Relaxed structures from a DFT study of the reaction N-ZrCl(NH2)2* + NH3 → N-Zr(NH2)3* + HCl (co-reactant's ligand exchange; following N-H* + ZrCl4 → N-ZrCl3* + HCl and then N-ZrCl3* + NH3 → N-ZrCl2(NH2)* + HCl and then N-ZrCl2(NH2)* + NH3 → N-ZrCl(NH2)2* + HCl; the grafted Zr is bonded to one N and three NH2 of the surface) on β-Si3N4(0001) with 6.0 NH2 and 6.0 NH per nm²

They can include metastable forms, forms that only their symmetry keeps from distorting, and reference structures, such as a clean host or a free molecule. Many lattices were held, and may come from another functional. Learned potentials proposed many of the starting structures, and made any amorphous part.

A slab (1 Cl, 48 H, 71 N, 45 Si and 1 Zr atoms), relaxed in r2SCAN+rVV10 with the first 60 atoms held:
166
Lattice="13.1581 0 0 -6.5791 11.3953 0 0 0 25" pbc="T T F"
H 10.907 0.976 6
H 6.859 1.361 6
H 1.971 1.461 6
H 4.328 4.775 6
H 0.28 5.159 6
H 8.55 5.26 6
H -2.251 8.573 6
H 6.859 8.958 6
H 1.971 9.058 6
H 4.546 1.866 6.36
H -0.657 2.727 6.36
H 9.268 3.005 6.359
H -2.033 5.664 6.36
H 5.922 6.525 6.36
H 2.69 6.803 6.359
H 4.546 9.463 6.36
H -0.657 10.323 6.36
H -3.89 10.602 6.359
N 8.772 0 7.197
Si 10.487 0.212 7.197
Si 7.731 1.378 7.197
Si 1.52 2.207 7.197
N -0.203 2.392 7.197
N 4.609 2.426 7.197
N 8.752 2.779 7.197
N 2.193 3.798 7.197
Si 3.908 4.011 7.197
Si 1.152 5.177 7.197
Si 8.099 6.006 7.197
N -1.97 6.225 7.197
N 6.376 6.19 7.197
N 2.173 6.577 7.197
N -4.386 7.597 7.197
Si -2.672 7.809 7.197
Si 7.731 8.975 7.197
Si 1.52 9.804 7.197
N -0.203 9.989 7.197
N 4.609 10.023 7.197
N -4.406 10.375 7.197
N 4.386 0 8.649
N 10.985 1.02 8.649
N 1.97 1.372 8.649
N 6.782 1.406 8.649
Si 5.059 1.591 8.649
Si -1.152 2.42 8.649
Si 9.251 3.586 8.649
N -2.193 3.798 8.649
N 4.406 4.818 8.649
N 0.203 5.205 8.649
N 8.549 5.171 8.649
Si -1.52 5.39 8.649
Si 5.427 6.218 8.649
Si 2.672 7.384 8.649
N 4.386 7.597 8.649
N -2.173 8.617 8.649
N 1.97 8.969 8.649
N 6.782 9.003 8.649
Si 5.059 9.188 8.649
Si -1.152 10.017 8.649
Si -3.908 11.183 8.649
N 8.776 0.004 10.115
Si 10.496 0.204 10.101
Si 7.739 1.389 10.096
Si 1.509 2.209 10.107
N -0.218 2.401 10.1
N 4.615 2.414 10.096
N 8.762 2.793 10.099
N 2.19 3.799 10.127
Si 3.911 3.999 10.102
Si 1.155 5.187 10.104
Si 8.084 6.004 10.099
N -1.958 6.219 10.104
N 6.359 6.178 10.096
N 2.183 6.583 10.093
N 8.773 7.591 10.115
Si -2.669 7.804 10.094
Si 7.735 8.976 10.093
Si 1.509 9.809 10.087
N -0.216 9.991 10.099
N 4.617 10.011 10.093
N -4.404 10.382 10.096
N 6.788 1.402 11.548
N -2.202 8.637 11.538
N 1.998 8.977 11.519
N 6.777 8.952 11.527
Si 5.071 9.163 11.538
N 4.38 0 11.629
N 11.004 1.011 11.551
N 1.962 1.385 11.569
Si 5.067 1.577 11.551
Si -1.16 2.424 11.567
Si 9.243 3.602 11.565
N 4.412 4.786 11.563
N 0.215 5.23 11.564
N 8.533 5.175 11.554
Si -1.502 5.412 11.579
Si 5.417 6.191 11.559
Si 2.67 7.393 11.551
Si -1.143 10.018 11.587
Si -3.917 11.192 11.555
N -2.195 3.819 11.675
N 4.385 7.579 11.651
N 8.732 2.724 12.946
N 6.415 6.19 12.948
Si 1.518 9.819 12.944
N 4.599 10.051 12.923
N -4.477 10.348 12.936
Si 10.494 0.221 13.005
Si 7.737 1.33 12.988
Si 1.526 2.222 13.026
N -0.168 2.437 12.961
N 4.571 2.437 12.951
Si 3.9 4.014 13.029
Si 1.152 5.175 13.023
Si 8.111 6.005 13.011
N -1.99 6.311 12.977
N 2.163 6.553 12.952
Si -2.71 7.858 12.977
Si 7.694 8.958 12.994
N -0.165 9.976 12.965
N 8.752 7.601 13.13
N 2.219 11.383 13.09
N 2.196 3.808 13.15
H 9.496 2.659 13.622
H -0.496 3.15 13.616
H -2.432 5.676 13.647
H 2.917 6.509 13.638
H 6.061 6.85 13.64
H 4.322 1.792 13.699
H 4.333 9.421 13.673
H -4.714 11.037 13.672
H -3.005 9.694 14.153
N 10.872 1.101 14.435
N 1.863 1.286 14.445
N 4.328 4.905 14.443
N 0.16 5.083 14.435
N 8.709 5.204 14.419
N -2.347 8.921 14.356
N 6.731 8.905 14.43
N 6.806 1.184 14.459
N 1.799 9.126 14.503
H 11.833 1.351 14.616
H 6.062 1.868 14.553
H 8.422 4.245 14.563
H 5.31 5.084 14.607
H -0.458 5.866 14.601
H 6.163 9.717 14.633
H 1.64 8.141 14.666
H 2.804 1.065 14.788
Zr -0.496 10.156 15.092
H 1.27 1.518 15.232
H -2.69 8.5 15.218
H 2.446 9.523 15.17
H 10.376 0.826 15.274
H 7.41 1.248 15.28
H 3.865 4.594 15.288
H 0.673 4.851 15.277
H 8.642 5.737 15.276
H 7.252 8.628 15.253
N 4.451 0.059 15.646
H 4.766 0.829 16.235
H -1.028 7.585 16.228
H -2.862 11.001 16.19
N -0.595 8.491 16.358
Cl 1.068 11.015 16.964
H -0.014 8.454 17.187

A slab (1 Cl, 51 H, 72 N, 45 Si and 1 Zr atoms), relaxed in r2SCAN+rVV10 with the first 60 atoms held:
170
Lattice="13.1581 0 0 -6.5791 11.3953 0 0 0 25" pbc="T T F"
H 10.907 0.976 6
H 6.859 1.361 6
H 1.971 1.461 6
H 4.328 4.775 6
H 0.28 5.159 6
H 8.55 5.26 6
H -2.251 8.573 6
H 6.859 8.958 6
H 1.971 9.058 6
H 4.546 1.866 6.36
H -0.657 2.727 6.36
H 9.268 3.005 6.359
H -2.033 5.664 6.36
H 5.922 6.525 6.36
H 2.69 6.803 6.359
H 4.546 9.463 6.36
H -0.657 10.323 6.36
H -3.89 10.602 6.359
N 8.772 0 7.197
Si 10.487 0.212 7.197
Si 7.731 1.378 7.197
Si 1.52 2.207 7.197
N -0.203 2.392 7.197
N 4.609 2.426 7.197
N 8.752 2.779 7.197
N 2.193 3.798 7.197
Si 3.908 4.011 7.197
Si 1.152 5.177 7.197
Si 8.099 6.006 7.197
N -1.97 6.225 7.197
N 6.376 6.19 7.197
N 2.173 6.577 7.197
N -4.386 7.597 7.197
Si -2.672 7.809 7.197
Si 7.731 8.975 7.197
Si 1.52 9.804 7.197
N -0.203 9.989 7.197
N 4.609 10.023 7.197
N -4.406 10.375 7.197
N 4.386 0 8.649
N 10.985 1.02 8.649
N 1.97 1.372 8.649
N 6.782 1.406 8.649
Si 5.059 1.591 8.649
Si -1.152 2.42 8.649
Si 9.251 3.586 8.649
N -2.193 3.798 8.649
N 4.406 4.818 8.649
N 0.203 5.205 8.649
N 8.549 5.171 8.649
Si -1.52 5.39 8.649
Si 5.427 6.218 8.649
Si 2.672 7.384 8.649
N 4.386 7.597 8.649
N -2.173 8.617 8.649
N 1.97 8.969 8.649
N 6.782 9.003 8.649
Si 5.059 9.188 8.649
Si -1.152 10.017 8.649
Si -3.908 11.183 8.649
N 8.777 0.004 10.116
Si 10.497 0.204 10.101
Si 7.739 1.388 10.096
Si 1.508 2.21 10.106
N -0.219 2.402 10.101
N 4.615 2.415 10.097
N 8.761 2.793 10.101
N 2.19 3.801 10.128
Si 3.911 4 10.102
Si 1.154 5.188 10.104
Si 8.084 6.004 10.099
N -1.96 6.217 10.104
N 6.359 6.179 10.096
N 2.183 6.584 10.094
N 8.773 7.591 10.111
Si -2.669 7.803 10.092
Si 7.735 8.975 10.093
Si 1.51 9.809 10.088
N -0.214 9.995 10.098
N 4.617 10.011 10.094
N -4.406 10.383 10.095
N 6.788 1.4 11.548
N -2.197 8.636 11.532
N 1.999 8.977 11.522
N 6.777 8.951 11.528
Si 5.072 9.165 11.541
N 4.379 0.001 11.629
N 11.002 1.011 11.552
N 1.964 1.389 11.568
Si 5.067 1.577 11.551
Si -1.161 2.424 11.567
Si 9.241 3.602 11.567
N 4.413 4.788 11.562
N 0.215 5.231 11.564
N 8.533 5.175 11.553
Si -1.504 5.411 11.58
Si 5.419 6.193 11.56
Si 2.671 7.394 11.552
Si -1.144 10.018 11.582
Si -3.918 11.195 11.552
N -2.197 3.818 11.679
N 4.386 7.58 11.653
N 6.416 6.191 12.95
Si 1.517 9.82 12.945
N 4.605 10.053 12.928
N -4.482 10.355 12.931
Si 10.495 0.221 13.007
Si 7.735 1.329 12.99
Si 1.527 2.225 13.024
N -0.167 2.438 12.961
N 4.576 2.439 12.952
N 8.723 2.728 12.95
Si 3.903 4.016 13.028
Si 1.153 5.174 13.022
Si 8.113 6.011 13.008
N -1.988 6.31 12.978
N 2.163 6.555 12.955
Si -2.706 7.861 12.975
Si 7.699 8.958 12.995
N -0.168 9.975 12.962
N 8.757 7.603 13.108
N 2.219 11.383 13.093
N 2.199 3.81 13.152
H 9.483 2.671 13.631
H -0.492 3.153 13.615
H -2.45 5.679 13.64
H 2.924 6.499 13.634
H 6.069 6.856 13.642
H 4.328 1.795 13.701
H 4.368 9.426 13.689
H -4.718 11.039 13.67
H -2.976 9.726 14.061
N -2.363 8.935 14.342
N 10.875 1.104 14.435
N 1.862 1.291 14.446
N 4.329 4.91 14.442
N 0.156 5.077 14.431
N 8.719 5.227 14.422
N 6.763 8.897 14.447
N 6.804 1.167 14.462
N 1.778 9.125 14.51
H 11.837 1.354 14.609
H 6.062 1.849 14.573
H 8.412 4.281 14.607
H 5.31 5.099 14.598
H -0.5 5.834 14.569
H 1.644 8.131 14.644
H 6.205 9.712 14.664
H 2.805 1.072 14.785
Zr -0.522 10.144 15.08
H 1.277 1.536 15.235
H -2.84 8.567 15.174
H 7.335 8.641 15.247
H 2.441 9.51 15.169
H 10.386 0.824 15.277
H 7.411 1.219 15.282
H 3.878 4.584 15.287
H 0.664 4.876 15.283
H 8.69 5.799 15.257
N 4.426 0.039 15.647
H -0.932 7.539 16.093
H -2.937 10.966 16.101
H 4.716 0.77 16.295
N -0.618 8.466 16.36
Cl 0.999 11.004 16.995
H 0.056 8.376 17.113
N -3.632 8.349 17.152
H -2.627 8.555 17.224
H -3.78 7.486 17.666
H -4.122 9.069 17.675

A slab (1 Cl, 51 H, 72 N, 45 Si and 1 Zr atoms), relaxed in r2SCAN+rVV10 with the first 60 atoms held:
170
Lattice="13.1581 0 0 -6.5791 11.3953 0 0 0 25" pbc="T T F"
H 10.907 0.976 6
H 6.859 1.361 6
H 1.971 1.461 6
H 4.328 4.775 6
H 0.28 5.159 6
H 8.55 5.26 6
H -2.251 8.573 6
H 6.859 8.958 6
H 1.971 9.058 6
H 4.546 1.866 6.36
H -0.657 2.727 6.36
H 9.268 3.005 6.359
H -2.033 5.664 6.36
H 5.922 6.525 6.36
H 2.69 6.803 6.359
H 4.546 9.463 6.36
H -0.657 10.323 6.36
H -3.89 10.602 6.359
N 8.772 0 7.197
Si 10.487 0.212 7.197
Si 7.731 1.378 7.197
Si 1.52 2.207 7.197
N -0.203 2.392 7.197
N 4.609 2.426 7.197
N 8.752 2.779 7.197
N 2.193 3.798 7.197
Si 3.908 4.011 7.197
Si 1.152 5.177 7.197
Si 8.099 6.006 7.197
N -1.97 6.225 7.197
N 6.376 6.19 7.197
N 2.173 6.577 7.197
N -4.386 7.597 7.197
Si -2.672 7.809 7.197
Si 7.731 8.975 7.197
Si 1.52 9.804 7.197
N -0.203 9.989 7.197
N 4.609 10.023 7.197
N -4.406 10.375 7.197
N 4.386 0 8.649
N 10.985 1.02 8.649
N 1.97 1.372 8.649
N 6.782 1.406 8.649
Si 5.059 1.591 8.649
Si -1.152 2.42 8.649
Si 9.251 3.586 8.649
N -2.193 3.798 8.649
N 4.406 4.818 8.649
N 0.203 5.205 8.649
N 8.549 5.171 8.649
Si -1.52 5.39 8.649
Si 5.427 6.218 8.649
Si 2.672 7.384 8.649
N 4.386 7.597 8.649
N -2.173 8.617 8.649
N 1.97 8.969 8.649
N 6.782 9.003 8.649
Si 5.059 9.188 8.649
Si -1.152 10.017 8.649
Si -3.908 11.183 8.649
N 8.777 0.005 10.109
Si 10.499 0.204 10.101
Si 7.741 1.388 10.095
Si 1.51 2.212 10.106
N -0.216 2.408 10.096
N 4.616 2.414 10.098
N 8.759 2.796 10.102
N 2.193 3.801 10.127
Si 3.913 4.001 10.104
Si 1.156 5.188 10.104
Si 8.084 6.003 10.101
N -1.955 6.221 10.105
N 6.36 6.176 10.095
N 2.186 6.581 10.091
N 8.772 7.59 10.116
Si -2.671 7.803 10.092
Si 7.731 8.975 10.099
Si 1.512 9.81 10.084
N -0.215 9.994 10.095
N 4.617 10.01 10.097
N -4.407 10.384 10.096
N 11.005 1.021 11.542
N 6.786 1.393 11.55
Si 2.676 7.391 11.548
N -2.206 8.642 11.535
N 2 8.971 11.511
N 6.778 8.952 11.534
N 4.374 0.002 11.63
N 1.964 1.391 11.568
Si 5.067 1.577 11.552
Si -1.161 2.431 11.559
Si 9.241 3.602 11.572
N 4.42 4.782 11.565
N 0.219 5.233 11.565
N 8.533 5.176 11.558
Si -1.499 5.417 11.582
Si 5.421 6.191 11.561
N 4.389 7.577 11.646
Si 5.07 9.166 11.552
Si -1.149 10.022 11.573
Si -3.925 11.195 11.555
N -2.197 3.825 11.678
N -0.162 2.461 12.949
Si 1.528 9.819 12.93
N -0.164 9.982 12.944
N 4.605 10.057 12.93
N -4.483 10.354 12.94
Si 10.512 0.23 13.007
Si 7.752 1.313 12.975
Si 1.526 2.234 13.023
N 4.592 2.436 12.963
N 8.724 2.722 12.956
Si 3.913 4.016 13.037
Si 1.161 5.178 13.024
Si 8.112 6.01 13.014
N 6.415 6.188 12.952
N -1.981 6.324 12.978
N 2.167 6.56 12.953
Si -2.717 7.862 12.971
Si 7.681 8.966 13.014
N 2.209 3.811 13.147
N 8.749 7.608 13.131
N 2.234 11.376 13.058
H 9.498 2.624 13.625
H -0.486 3.181 13.598
H 2.92 6.522 13.642
H 6.064 6.862 13.634
H 4.339 1.792 13.708
H -2.404 5.689 13.66
H -4.699 11.052 13.673
H 4.444 9.487 13.756
H -3.026 9.72 14.105
N 10.878 1.15 14.413
N 1.848 1.302 14.446
N 4.332 4.901 14.45
N 0.171 5.086 14.437
N 8.722 5.212 14.418
N -2.377 8.947 14.355
N 6.882 1.115 14.51
H 11.838 1.468 14.453
N 6.746 8.877 14.451
N 1.736 9.141 14.511
H 6.124 1.783 14.635
H 8.462 4.244 14.554
H 5.3 5.121 14.631
H -0.396 5.897 14.646
H 1.562 8.143 14.584
H 6.107 9.59 14.779
H 2.767 1.158 14.858
Zr -0.488 10.076 15.046
H 2.549 9.4 15.091
H 1.139 1.338 15.165
H 7.577 1.314 15.23
H 7.199 8.436 15.239
H -2.791 8.536 15.191
H 10.675 0.602 15.255
H 3.826 4.666 15.292
H 0.673 4.785 15.264
H 8.655 5.736 15.281
N 4.549 0.007 15.749
H -1.17 7.542 16.174
N -0.52 8.315 16.224
H -2.843 11.004 16.214
H 4.778 0.85 16.27
Cl 3.983 10.059 16.534
H 0.268 8 16.782
H 1.848 10.548 16.874
N 0.826 10.714 16.956
H 7.283 0.263 17.309
H 0.485 10.096 17.689

A slab (1 Cl, 51 H, 72 N, 45 Si and 1 Zr atoms), relaxed in r2SCAN+rVV10 with the first 60 atoms held:
170
Lattice="13.1581 0 0 -6.5791 11.3953 0 0 0 25" pbc="T T F"
H 10.907 0.976 6
H 6.859 1.361 6
H 1.971 1.461 6
H 4.328 4.775 6
H 0.28 5.159 6
H 8.55 5.26 6
H -2.251 8.573 6
H 6.859 8.958 6
H 1.971 9.058 6
H 4.546 1.866 6.36
H -0.657 2.727 6.36
H 9.268 3.005 6.359
H -2.033 5.664 6.36
H 5.922 6.525 6.36
H 2.69 6.803 6.359
H 4.546 9.463 6.36
H -0.657 10.323 6.36
H -3.89 10.602 6.359
N 8.772 0 7.197
Si 10.487 0.212 7.197
Si 7.731 1.378 7.197
Si 1.52 2.207 7.197
N -0.203 2.392 7.197
N 4.609 2.426 7.197
N 8.752 2.779 7.197
N 2.193 3.798 7.197
Si 3.908 4.011 7.197
Si 1.152 5.177 7.197
Si 8.099 6.006 7.197
N -1.97 6.225 7.197
N 6.376 6.19 7.197
N 2.173 6.577 7.197
N -4.386 7.597 7.197
Si -2.672 7.809 7.197
Si 7.731 8.975 7.197
Si 1.52 9.804 7.197
N -0.203 9.989 7.197
N 4.609 10.023 7.197
N -4.406 10.375 7.197
N 4.386 0 8.649
N 10.985 1.02 8.649
N 1.97 1.372 8.649
N 6.782 1.406 8.649
Si 5.059 1.591 8.649
Si -1.152 2.42 8.649
Si 9.251 3.586 8.649
N -2.193 3.798 8.649
N 4.406 4.818 8.649
N 0.203 5.205 8.649
N 8.549 5.171 8.649
Si -1.52 5.39 8.649
Si 5.427 6.218 8.649
Si 2.672 7.384 8.649
N 4.386 7.597 8.649
N -2.173 8.617 8.649
N 1.97 8.969 8.649
N 6.782 9.003 8.649
Si 5.059 9.188 8.649
Si -1.152 10.017 8.649
Si -3.908 11.183 8.649
N 8.777 0.005 10.108
Si 10.499 0.204 10.101
Si 7.741 1.388 10.095
Si 1.51 2.212 10.106
N -0.216 2.408 10.096
N 4.617 2.415 10.098
N 8.758 2.796 10.103
N 2.193 3.801 10.126
Si 3.913 4.001 10.105
Si 1.156 5.188 10.104
Si 8.084 6.002 10.101
N -1.955 6.221 10.105
N 6.36 6.176 10.096
N 2.186 6.581 10.092
N 8.772 7.59 10.115
Si -2.671 7.803 10.092
Si 7.731 8.975 10.098
Si 1.512 9.81 10.084
N -0.214 9.993 10.095
N 4.617 10.01 10.097
N -4.407 10.383 10.096
N 11.004 1.021 11.542
Si 2.676 7.391 11.548
N -2.206 8.642 11.535
N 2.001 8.971 11.511
N 6.778 8.952 11.534
N 4.374 0.002 11.628
N 1.963 1.391 11.568
N 6.786 1.393 11.55
Si 5.067 1.577 11.552
Si -1.161 2.431 11.559
Si 9.241 3.602 11.572
N 4.42 4.781 11.566
N 0.22 5.232 11.565
N 8.533 5.176 11.558
Si -1.498 5.417 11.582
Si 5.421 6.191 11.562
N 4.389 7.577 11.647
Si 5.07 9.166 11.552
Si -1.148 10.022 11.573
Si -3.925 11.195 11.554
N -2.197 3.824 11.678
N -0.163 2.46 12.949
Si 1.528 9.819 12.93
N -0.164 9.982 12.944
N 4.607 10.058 12.93
N -4.482 10.354 12.938
Si 10.512 0.23 13.007
Si 7.752 1.313 12.975
Si 1.525 2.233 13.024
N 4.592 2.436 12.964
N 8.724 2.722 12.957
Si 3.912 4.015 13.038
Si 1.161 5.177 13.024
Si 8.112 6.01 13.014
N 6.416 6.187 12.953
N -1.981 6.323 12.977
N 2.166 6.559 12.953
Si -2.717 7.861 12.97
Si 7.681 8.966 13.014
N 2.208 3.81 13.148
N 8.749 7.608 13.131
N 2.233 11.377 13.057
H 9.497 2.625 13.625
H -0.487 3.18 13.599
H 2.917 6.524 13.644
H 6.065 6.862 13.635
H 4.338 1.79 13.708
H -2.404 5.688 13.659
H -4.696 11.051 13.672
H 4.448 9.488 13.756
H -3.024 9.721 14.102
N 10.878 1.151 14.412
N 1.847 1.301 14.448
N 4.331 4.902 14.449
N 0.171 5.085 14.437
N 8.724 5.214 14.42
N -2.378 8.947 14.354
N 6.881 1.114 14.511
H 11.838 1.467 14.452
N 6.747 8.878 14.451
N 1.737 9.142 14.511
H 6.124 1.782 14.636
H 8.463 4.247 14.558
H 5.298 5.125 14.632
H -0.395 5.898 14.646
H 1.561 8.145 14.588
H 6.11 9.592 14.779
H 2.763 1.157 14.863
Zr -0.488 10.07 15.048
H 2.55 9.403 15.091
H 1.131 1.319 15.161
H 7.577 1.311 15.23
H 7.197 8.435 15.239
H -2.796 8.537 15.189
H 10.674 0.603 15.254
H 3.821 4.676 15.291
H 0.671 4.782 15.264
H 8.657 5.741 15.281
N 4.555 0.001 15.76
H -1.172 7.53 16.159
N -0.52 8.302 16.215
H -2.834 10.998 16.23
H 4.786 0.845 16.278
Cl 3.987 10.06 16.537
H 0.26 7.986 16.784
H 1.846 10.54 16.881
N 0.824 10.706 16.96
H 7.282 0.258 17.308
H 0.482 10.094 17.696

A slab (1 Cl, 51 H, 72 N, 45 Si and 1 Zr atoms), relaxed in r2SCAN+rVV10 with the first 60 atoms held:
170
Lattice="13.1581 0 0 -6.5791 11.3953 0 0 0 25" pbc="T T F"
H 10.907 0.976 6
H 6.859 1.361 6
H 1.971 1.461 6
H 4.328 4.775 6
H 0.28 5.159 6
H 8.55 5.26 6
H -2.251 8.573 6
H 6.859 8.958 6
H 1.971 9.058 6
H 4.546 1.866 6.36
H -0.657 2.727 6.36
H 9.268 3.005 6.359
H -2.033 5.664 6.36
H 5.922 6.525 6.36
H 2.69 6.803 6.359
H 4.546 9.463 6.36
H -0.657 10.323 6.36
H -3.89 10.602 6.359
N 8.772 0 7.197
Si 10.487 0.212 7.197
Si 7.731 1.378 7.197
Si 1.52 2.207 7.197
N -0.203 2.392 7.197
N 4.609 2.426 7.197
N 8.752 2.779 7.197
N 2.193 3.798 7.197
Si 3.908 4.011 7.197
Si 1.152 5.177 7.197
Si 8.099 6.006 7.197
N -1.97 6.225 7.197
N 6.376 6.19 7.197
N 2.173 6.577 7.197
N -4.386 7.597 7.197
Si -2.672 7.809 7.197
Si 7.731 8.975 7.197
Si 1.52 9.804 7.197
N -0.203 9.989 7.197
N 4.609 10.023 7.197
N -4.406 10.375 7.197
N 4.386 0 8.649
N 10.985 1.02 8.649
N 1.97 1.372 8.649
N 6.782 1.406 8.649
Si 5.059 1.591 8.649
Si -1.152 2.42 8.649
Si 9.251 3.586 8.649
N -2.193 3.798 8.649
N 4.406 4.818 8.649
N 0.203 5.205 8.649
N 8.549 5.171 8.649
Si -1.52 5.39 8.649
Si 5.427 6.218 8.649
Si 2.672 7.384 8.649
N 4.386 7.597 8.649
N -2.173 8.617 8.649
N 1.97 8.969 8.649
N 6.782 9.003 8.649
Si 5.059 9.188 8.649
Si -1.152 10.017 8.649
Si -3.908 11.183 8.649
N 8.773 0.003 10.11
Si 10.493 0.199 10.099
Si 7.738 1.388 10.097
Si 1.509 2.213 10.103
N -0.217 2.405 10.094
N 4.612 2.414 10.094
N 8.756 2.795 10.1
N 2.19 3.803 10.135
Si 3.912 4 10.103
Si 1.154 5.191 10.107
Si 8.086 6.005 10.099
N -1.957 6.218 10.103
N 6.362 6.179 10.095
N 2.187 6.581 10.091
N -4.382 7.593 10.119
Si -2.666 7.805 10.096
Si 7.733 8.978 10.103
Si 1.508 9.809 10.084
N -0.217 9.994 10.097
N 4.623 10.011 10.099
N -4.406 10.387 10.1
N 10.983 1.02 11.538
N 6.785 1.406 11.548
Si 5.068 1.58 11.549
Si -1.177 2.419 11.541
Si 2.684 7.395 11.543
N -2.182 8.629 11.542
N 2.006 8.973 11.506
N 6.79 8.967 11.548
N 4.38 0.003 11.637
N 1.96 1.396 11.568
Si 9.231 3.595 11.571
N 4.419 4.786 11.563
N 0.216 5.236 11.574
N 8.531 5.175 11.556
Si -1.505 5.403 11.574
Si 5.422 6.196 11.559
N 4.396 7.583 11.645
Si 5.077 9.176 11.561
Si -1.135 10.021 11.589
Si -3.917 11.203 11.553
N -2.204 3.815 11.672
N -0.169 2.43 12.922
N 4.561 2.436 12.95
N 2.184 6.542 12.94
Si 1.54 9.817 12.931
N 4.606 10.069 12.931
N -4.46 10.353 12.935
Si 10.501 0.234 13.013
Si 7.727 1.323 12.996
Si 1.518 2.237 13.019
N 8.719 2.723 12.959
Si 3.909 4.021 13.033
Si 1.159 5.18 13.038
Si 8.107 6.014 13.007
N 6.413 6.193 12.952
N -2.015 6.28 12.98
Si -2.706 7.847 12.972
Si 7.694 8.97 13.031
N -0.147 9.984 12.956
N 8.76 7.605 13.127
N 2.22 11.386 13.094
N 2.202 3.808 13.181
H 4.218 1.781 13.65
H 9.49 2.631 13.629
H -0.573 3.024 13.639
H -2.569 5.659 13.583
H 2.943 6.498 13.623
H 6.066 6.872 13.63
H -4.426 10.971 13.746
H 4.48 9.532 13.788
H -2.911 9.665 14.185
N 6.76 1.153 14.446
N 10.889 1.159 14.417
N 4.335 4.907 14.441
N 8.724 5.208 14.41
H -0.731 5.552 14.404
H 1.669 8.043 14.413
N -2.295 8.863 14.379
H 11.882 1.334 14.511
N 1.905 1.373 14.48
H 8.448 4.243 14.542
N 0.225 5.229 14.494
N 6.804 8.877 14.48
N 1.76 9.055 14.472
H 6.02 1.838 14.555
H 5.302 5.125 14.625
H 1.148 0.865 14.925
H 6.076 9.479 14.853
H 0.31 4.456 15.138
H 2.579 9.292 15.057
Zr -0.397 10.134 15.1
H 10.601 0.626 15.244
H 2.434 1.868 15.185
H 7.217 8.341 15.229
H -2.713 8.444 15.209
H 7.337 1.149 15.29
H 3.815 4.712 15.285
H 8.636 5.732 15.271
H -0.081 7.172 15.721
H -3 10.918 16.03
N -1.996 10.981 16.156
N -0.246 8.024 16.264
Cl 4.238 9.842 16.3
H 1.867 10.61 16.723
N 0.856 10.741 16.666
H 0.592 8.213 16.809
H 4.748 0.225 16.927
H -0.993 7.838 16.927
H 0.524 11.004 17.588
